r2SCAN+rVV10 gives rhombohedral Be2CoLa (R3m, #160) a theoretical density of 5.68 g/cm^3, a cohesive energy of 4.25 eV per atom and a DOS at E_F of 0.655 per eV per atom.
GGA-PBEsol predicts that trigonal PtBa2 (P-3m1, #164) has a theoretical density of 6.08 g/cm^3 and a DOS at E_F of 0.43 per eV per atom.